Simulation summary

At the rev-vdW-DF2 level, tetragonal Cs2PbI2At2 in I4/mmm (at 1.5 GPa) shows an atomic volume of 49.6 Å^3/atom.
According to MACE-MPA-0 (machine-learned potential), tetragonal ScTiAuGa in P4mm has an atomic volume of 17.7 Å^3/atom.
At the MACE-MPA-0 (machine-learned potential) level, cubic NbPt3 in Pm-3m (on the lattice of NbCo3) shows a lowest zone-center optical phonon frequency (negative if imaginary) of 189.0 1/cm.
According to HSE, monoclinic CaCdC4N4S4 in C2 has a formation enthalpy of -0.15 eV/atom.